Calculated properties

When the ligand transfer F* + Zn(CH3)2 → CH3* + ZnF(CH3), which hands CH3 to a top Zr atom (originally bonded to 6 F) on β-ZrF4 (100) surface (1.54 nm² supercell) is calculated with rev-vdW-DF2//r2SCAN+rVV10 (remark: not checked against measurements), the binding energy of the reactant on the surface before reaction (negative if bound) is -0.35 eV, the energy of reaction between the separated reactants and the separated products is 1.26 eV, the reaction energy before product desorption, relative to the separated reactants is -0.30 eV and the energy to desorb the gaseous product is 1.56 eV.

When a substitutional Sc impurity at the Hf site paired with a substitutional Si impurity at the Hf site (Sc_Hf–Si_Hf) in m-HfO2 (charge -2, spin 1/2, about C1 symmetry, nucleus: Si with 3 O at 1.66 to 1.68 Å, part of the defect and with the most spin) is calculated with DFT-HSE06, the Voronoi spin population of the atom is 0.613 electrons, the atomic s spin population ρs (PAW sphere) is 0.174 electrons, the p-orbital spin population in the atom's PAW sphere is 0.177 electrons and the d contribution to the site's PAW-sphere spin magnetisation is 0.008 electrons.

When a Ta atom (in C8H24N4Ta; bonded to 4 N, and to 2 Ir of the surface) of the adsorbed product of the step Ta(NMe2)5 → Ta(NMe2)4* + NMe2* on clean Ir(111) (coverage = 0.98/nm2) is calculated with PBEsol ΔSCF on r2SCAN+rVV10 geometries (remark: not checked against measurements; the product may have lower forms; less sure for a transition metal in a compound), the core-level Ta 4f7/2 binding-energy shift (relative to Ta bonded to 5 N in gaseous Ta(NMe2)5, after adding the adsorbate-free surface's work function) is 0.59 eV.

When one impact of a neutral 50 eV Ar atom on (100)-oriented Si slab with a 2×1 reconstruction and every dimer atom singly terminated by F (incident at 75° from the normal, on a line that passes 1.24 Å from F 1.5 Å above the top and 0.74 Å from F 1.5 Å above the top, slab at 0 K, at the moment of the greatest force on the projectile) is calculated with RPBE on r2SCAN geometries (remark: not checked against measurements; one trajectory, not a mean), the potential energy with respect to the substrate at rest and the projectile at infinite separation is 6.19 eV.

We ran PBE0-D3(BJ)/SMD//B3LYP-D4 on the cleavage of the Zn–O bond of the Zn(OH)(H2O)2–OZn(OH)(H2O)2 cluster by HCl in aqueous solution (model of In, Ga, Zn or Sn oxide, e.g. IGZO or ITO) (extra explicit H2O: 3, etchant: 1 mol/L, preassociated, pathway: metal binds incoming ligand first) (remark: this method missed its lab check; the metal has fewer neighbors than in many solids, so may react far more easily than its film; the metal may hold too few waters; ωB97M-V's barriers on metals are below measured ones; forms with a further bridge, which can be much lower, were left out) and found that its Δ‡G at 25 °C (greatest increase from the reactants or any preceding local minimum) is 40.3 kJ/mol and its log10(k_Eyring/s⁻¹) per bond at 25 °C with 1 mol/L pre-associated etchant is 5.7.

When thermal ALD of MoSi2 on Mo/Si-terminated tetragonal MoSi2(110) from MoO2Cl2, then Si2Cl6, then H2 (doses: 10 Pa for 2 s then 100 Pa for 10 s then 100 Pa for 10 s, with 5 s purges) is calculated with a mean-field microkinetic model on rev-vdW-DF2 (worse than guessing on published processes) (remark: this model missed its lab check; some by-products' volatility is assumed; no growth of MoSi2, with solid SiO2 favoured; that may be false, as this functional puts deposition too far uphill), the net Mo growth per cycle at 100 °C is 0.00 atoms/nm², the net Si growth per cycle at 100 °C is 0.00 atoms/nm², the net Mo growth per cycle at 200 °C is 0.071 atoms/nm² and the net Si growth per cycle at 200 °C is 0.14 atoms/nm².

We ran rev-vdW-DF2 on CH2CH2I on Cp-precovered Mo(110) (2.3 Cp/nm²) (supercell area of 1.75 nm²) (remark: this method missed its lab check on clean surfaces; an adsorbed state may be short-lived) and found that its formation energy E_f with respect to gaseous CH4, HI and H2 is 0.70 eV.

We ran DFT-r2SCAN on F on O's site in amorphous In-Ga oxide (In:Ga = 1:5) (at an O site originally bonded to Ga at 1.82 Å, Ga at 1.85 Å, In at 2.13 Å) (remark: a learned potential made the glass; not checked against measurements; one site in one model) and found that its Fermi level, counted upwards from the conduction band minimum, at which the ion takes two electrons and parts into a neutral O vacancy and a distant ion (charge +1) is 0.37 eV.

We ran r2SCAN molecular dynamics on the recoil ejection of O from the surface of initially bare Al(111), then modified (added O: 3.6 per nm²) (kick along the outward normal to the O atom, which has 3 O-Al bonds to the surface and is outermost, 0.83 nm² cell at 0 K, one trajectory after a recoil of 9.299 eV) and found that its attractive force drawing O back to the surface after 68.94 fs is 0.44 eV/Å.

We ran optB88-vdW//rev-vdW-DF2 on loss of one Cl atom from adsorbed SiCl2F2 to the surface, forming SiClF2* and Cl*, on Si-terminated Mo5Si3(110) (remark: not checked against measurements) and found that its ΔrE for separately adsorbed species is -1.38 eV.

When an O atom (bonded to 3 In and 1 Zn; 2.74 Å from the defect) at interstitial H (charge -1; as H on metal; nearest metals Zn at 1.6 Å, Ga at 2.9 Å, In at 3.0 Å, Zn at 3.0 Å and In at 3.5 Å) in In-Ga-Zn oxide (amorphous, 2:1:2 metal atomic ratio) is calculated with DFT-r2SCAN (remark: not checked against measurements; a learned potential made the glass; usually not the lowest form at this charge; without the cell's charged background, about 0.2 eV higher per unit of positive charge; with the core hole its sign may differ), the initial-state O 1s core-level binding energy shift relative to the O average in the defect-free film is 0.06 eV and the initial-state oxygen 1s core-electron binding energy minus that of the same atom without the defect is -0.46 eV.

We ran r2SCAN+rVV10//rev-vdW-DF2 on the reaction O2* → 2 O* on Rh(211) precovered with 1.7 hfac per nm² (1.78 nm² cell, hfac: hexafluoroacetylacetonate) (remark: not checked against measurements; the layer has a lower arrangement that the search missed; the search may have missed a lower arrangement of the layer; the slab's lower magnetic state isn't used) and found that its ΔrE for separately adsorbed species is -2.71 eV.

We ran r2SCAN+rVV10 on rescaled rev-vdW-DF2 geometries on an interstitial N atom in the subsurface layers of the Al/Ni-terminated NiAl(110) slab (weakest-bound N at 5.7 atoms/nm² (4/cell), most stable subsurface site at depth ≤ 2.15 Å, others still adsorbed) (remark: the same calculation in rev-vdW-DF2 missed its lab check on pure metals) and found that its E_rel with respect to N_ads is 0.44 eV.

When the ligand transfer O* + CF4 → O-CF3* + F*, which hands F to a top Sn atom (originally bonded to 5 O) on clean SnO2(110) (rutile) (1.29 nm² supercell) is calculated with r2SCAN+rVV10 (remark: not checked against measurements; sensitive to the slab's thickness), the binding energy of the reactant on the surface before reaction (negative if bound) is -0.47 eV and the reaction energy ΔEr from the isolated reactants to the product is -2.07 eV.

We ran r2SCAN+rVV10 on the reaction SbH3(g) → SbH2* + H* (dissociative adsorption; SbH2 goes to the In atom and H to the P atom) at two bonded surface atoms (bare In and bare P) on clean InP(110) surface (cell area 1.47 nm²) and found that its vibrational zero-point contribution to the energy barrier from the adsorbed state is -0.09 eV, its zero-point energy of the transition state relative to that of the isolated reactants is -0.04 eV, its change in zero-point energy upon adsorption, before any reaction is 0.05 eV and its zero-point correction to the energy of reaction, from isolated reactants to the product is 0.06 eV.

We ran LAK on r2SCAN geometries on Se-doped AlN (P63mc, 6.25% of N sites substituted, 3.0×10²¹ cm⁻³) (regularly spaced neutral dopants, constrained to the pristine r2SCAN cell, no SO coupling) (remark: not checked against measurements; the structure may be peculiar to so small a cell; the conduction band edge is ill-defined) and found that its doping-induced shift of the lowest level of the split conduction band edge (minority spin) is -0.672 eV, its spectral weight of the lowest minority-spin CBM-derived level is 43 %, its shift due to doping of the second-lowest minority-spin level arising from the splitting of the conduction band minimum (CBM) is 0.569 eV and its spectral weight of the next-to-lowest minority-spin level formed by the splitting of the bottom of the conduction band is 42 %.

When an O atom (bonded to 3 In and 1 Ga; 2.97 Å from the defect) at interstitial H (charge -1; as a hydroxyl; nearest metals Ga at 2.6 Å, In at 2.7 Å, In at 2.7 Å, In at 2.8 Å and Ga at 3.0 Å) in amorphous indium gallium oxide with an atomic In:Ga ratio of 2:1 is calculated with HSE06 on r2SCAN geometries (remark: such values missed their lab check; a learned potential made the glass; it may ionize in a larger cell; metals trap two of the electrons, and in HSE06 such forms are almost never as stable as charge +1), the NQCC C_Q for ¹⁷O is -2.98 MHz.

When a substitutional Li impurity at the Ga site paired with a N vacancy (Li_Ga–V_N) in wurtzite GaN (space group #186) (charge 0, spin 1/2, about Cs symmetry, nucleus: Ga with 4 N at 1.94 to 1.97 Å, 3.08 Å from the atom with the most spin, mean of 2 alike) is calculated with r2SCAN on HSE06 geometries (remark: this charge is never the stable one; rough, as it's sensitive to the k-mesh; the isotropic part lacks core polarization; in a test radical the isotropic part was over 25% off the all-electron value), the ⁶⁹Ga isotropic hyperfine coupling is 31.3 MHz and the anisotropic part (A∥ − a_iso)/2 of the ⁶⁹Ga hyperfine interaction is 1.67 MHz.

When an O atom (of a hydroxyl; neighbours In at 2.23 Å (which has 6 O), In at 2.30 Å (6 O), In at 2.48 Å (6 O); H at 0.974 Å; 0.97 Å from the defect) at interstitial H (charge +1; as a hydroxyl; nearest metals In at 2.6 Å, Zn at 2.7 Å, In at 2.8 Å, In at 2.8 Å and Ga at 2.9 Å) in In-Ga-Zn oxide (amorphous, 5:1:6 metal atomic ratio) (smeared by 1 eV, energy axis anchored to the peak position measured for ZnO) is calculated with LAK with a full core hole on r2SCAN geometries (remark: not checked against measurements; a learned potential made the glass), the O K-edge XAS peak cross-section (1st of 2 peaks) is 1.42 Mb and the O K-edge XAS intensity at the top of peak 2 of 2 (as a cross section) is 1.02 Mb.

We ran DFT-HSE06 on a substitutional Nb impurity at the Al site (Nb_Al) in Al8SbAs7 (space group #216) (site 16e of an ordered alloy, 4 As neighbours, ⟨d⟩ = 2.48 Å) and found that its distance between Nb and its nearest neighbor As in the +1 charge state is 2.54 Å, its niobium displacement from the lattice site in the +1 charge state is 0.05 Å, its distance between Nb and its nearest neighbor As in the 0 charge state is 2.57 Å and its niobium displacement from the lattice site in the 0 charge state is 0.02 Å.

We ran rev-vdW-DF2 on the reaction TiI* → Ti* + I* on Al-terminated γ-TiAl(110) precovered with 17.5 Al per nm² (supercell area of 1.37 nm²) (remark: this method missed its lab check on clean surfaces' barriers) and found that its activation barrier relative to the adsorbed reactant is 0.93 eV, its reverse barrier referenced to the products adsorbed separately is 0.29 eV and its ΔΔE_TS (covered − clean, each vs. gas phase) is 0.17 eV.

We ran PBE0-D3(BJ) on r2SCAN+rVV10 geometries on one CO2 molecule in glassy GeSe2 (at one supercell's bottleneck, with a closest O–Se contact of 3.00 Å and its centre 2.28 Å from the nearest atom of the empty host) (remark: not checked against measurements; a learned potential made the glass) and found that its activation energy of permeability (peak of the lowest-barrier path across the glass, gas-phase reference) is 0.37 eV and its migration barrier from the lowest-energy site to the highest saddle point on the most favorable path through the glass is 0.78 eV.

When the etch step (*N)2(*NH)SiCl + HCl(g) → (*N)(*NH)SiCl2 + *NH (HCl breaking the Si-N back bond (to *N)) on NH2/NH-terminated β-Si3N4(0001) (6.0 NH2/nm², 6.0 NH/nm²) (cell area 1.50 nm²) is calculated with r2SCAN+rVV10, the slab valence band maximum (VBM) including surface states, relative to vacuum, before reaction is -4.51 eV, the LUMO level of the slab before the etch step (E_vac = 0) is -0.60 eV and the outward supercell dipole with surface-bound products minus that of the starting surface is -0.32 e Å.

When the reaction 2 Co(CO)3(NO)(g) + SiHCl3(g) + 3 H2(g) → Co2Si(s) + 6 CO(g) + N2(g) + 3 HCl(g) + 2 H2O(g) is calculated with optB88-vdW//rev-vdW-DF2 (remark: this method missed its lab check, putting depositions too far uphill), the ZPE-uncorrected reaction energy (electronic energies only) is 2.06 eV, the reaction Gibbs energy at 200 °C with all gaseous species at partial pressures of 1 bar is -2.04 eV, the reaction Gibbs energy at 300 °C with all gaseous species at partial pressures of 1 bar is -2.89 eV and the reaction Gibbs energy at 400 °C with all gaseous species at partial pressures of 1 bar is -3.72 eV.